Computed values

LC-ωPBE predicts that a dangling bond of Si3≡Si• type near the Si(001)/HfO$_{2}$ interface (0.7 Å into the Si from interface 2, the lower (001) face of Si against HfO2, total charge 0, reaction: Si• + HCl → Si-Cl + H) (remark: one path at one site in one model; the bonds that change differ from those named; the released atom ends up bonded, not free; an end point may not be fully relaxed; not checked against measurements) has an initial-state energy relative to the isolated neutral dangling bond and gas-phase HCl of 0.48 eV, a transition-state energy, E$_{TS}$, with the bare neutral dangling bond and HCl in the gas phase as the energy zero of 0.70 eV and a reaction energy for infinitely separated reactants and products of 0.15 eV.
DFT (r2SCAN) predicts that threefold-coordinated Si with back bonds to one Ge, one O and one Si near the interface of HfO$_{2}$/SiO$_{2}$ on Si-strained Si$_{0.75}$Ge$_{0.25}$(001) (0.6 Å into the Si0.75Ge0.25 from interface 1, the upper (001) face of Si0.75Ge0.25 against SiO2, total charge 0, reaction: Si• + HCl → Si-Cl + H) (remark: one path at one site in one model; the molecule starts bonded to another atom; the released atom ends up bonded, not free; an end point may not be fully relaxed; not checked against measurements) has an initial-state energy relative to the isolated neutral dangling bond and gas-phase HCl of -0.72 eV.
HISS predicts that an AsGaIn≡As• centre near the interface of Al$_{2}$O$_{3}$ on As-terminated In$_{0.5}$Ga$_{0.5}$As(001) (1.4 Å into the In0.5Ga0.5As from interface 2, the lower As-terminated (001) face of In0.5Ga0.5As against Al2O3, total charge 0, reaction: among the atoms of As• + HCl, a step that breaks As-H and forms As-H) (remark: one path at one site in one model; the dangling bond's spin starts on another atom; not checked against measurements) has an initial-state energy relative to the isolated neutral dangling bond and gas-phase HCl of -0.92 eV, a final-state energy, E$_{FS}$, with the bare neutral dangling bond and HCl in the gas phase as the energy zero of -0.94 eV and a reaction energy for infinitely separated reactants and products of 1.93 eV.
HISS predicts that a first-layer C_Si antisite with one dangling bond and three C nearest neighbors close to the SiO$_{2}$ interface on the polar surfaces of 4H-SiC (model 4) (0.9 Å into the 4H-SiC from interface 1, the Si face, (0001), of 4H-SiC against SiO2, total charge 0, reaction: C• + HCl → C-Cl + H) (remark: one path at one site in one model; not checked against measurements) has an initial-state energy relative to the isolated neutral dangling bond and gas-phase HCl of 0.94 eV, a transition-state energy, E$_{TS}$, with the bare neutral dangling bond and HCl in the gas phase as the energy zero of 2.45 eV, a final-state energy, E$_{FS}$, with the bare neutral dangling bond and HCl in the gas phase as the energy zero of 2.12 eV and a reaction energy for infinitely separated reactants and products of 2.06 eV.
HISS gives a silicon dangling bond back-bonded to three nitrogen atoms near the interface of Si$_{3}$N$_{4}$ on polar Al$_{0.25}$Ga$_{0.75}$N faces (1.0 Å into the amorphous Si3N4 from interface 2, the N face, (000-1), of Al0.25Ga0.75N against Si3N4, total charge 0, reaction: among the atoms of Si• + HCl, a step that breaks N-Si and Si-H and forms N-H and Si-Cl) (remark: one path at one site in one model; the dangling bond's spin starts on another atom; not checked against measurements) an initial-state energy relative to the isolated neutral dangling bond and gas-phase HCl of 0.10 eV and a reaction energy for infinitely separated reactants and products of 0.59 eV.
hybrid DFT (HSE06) gives Si dangling bond with two Si and one O back bonds near the Si(001)/SiO$_{2}$ interface (1.2 Å into the Si from interface 1, total charge 0, reaction: Si• + HCl → Si-Cl + H) (remark: one path at one site in one model; the released atom ends up bonded, not free; an end point may not be fully relaxed; the path dips below its start; not checked against measurements) an initial-state energy relative to the isolated neutral dangling bond and gas-phase HCl of 0.51 eV.
HISS gives near-interface Si dangling bond (back bonds: 2 N, 1 O) in Si$_{4}$O$_{5}$N$_{2}$ on Si(001) (1.9 Å into the amorphous Si4O5N2 from interface 1, total charge 0, reaction: Si• + HCl → Si-Cl + H) (remark: one path at one site in one model; an end point may not be fully relaxed; not checked against measurements) an initial-state energy relative to the isolated neutral dangling bond and gas-phase HCl of -0.09 eV, a transition-state energy, E$_{TS}$, with the bare neutral dangling bond and HCl in the gas phase as the energy zero of 0.88 eV, a final-state energy, E$_{FS}$, with the bare neutral dangling bond and HCl in the gas phase as the energy zero of 0.16 eV and a reaction energy for infinitely separated reactants and products of 0.08 eV.
HISS gives a dangling bond on a Si atom back-bonded to three Si, near the interface between SiO$_{2}$ and Si-strained Si$_{0.75}$Ge$_{0.25}$(001) (0.8 Å into the Si0.75Ge0.25 from interface 2, total charge 0, reaction: Si• + HCl → Si-Cl + H) (remark: one path at one site in one model; the released atom ends up bonded, not free; not checked against measurements) an initial-state energy relative to the isolated neutral dangling bond and gas-phase HCl of 1.26 eV, a transition-state energy, E$_{TS}$, with the bare neutral dangling bond and HCl in the gas phase as the energy zero of 1.82 eV, a final-state energy, E$_{FS}$, with the bare neutral dangling bond and HCl in the gas phase as the energy zero of 0.41 eV and a reaction energy for infinitely separated reactants and products of 1.14 eV.
RPBE gives a gallium dangling bond back-bonded to three nitrogen atoms near the interface of SiO$_{2}$ on polar GaN faces (0.7 Å into the GaN from interface 1, the Ga face, (0001), of GaN against SiO2, total charge 0, reaction: among the atoms of Ga• + HCl, a step that breaks O-H and forms Ga-Cl) (remark: one path at one site in one model; not checked against measurements) an initial-state energy relative to the isolated neutral dangling bond and gas-phase HCl of 0.49 eV and a reaction energy for infinitely separated reactants and products of 1.43 eV.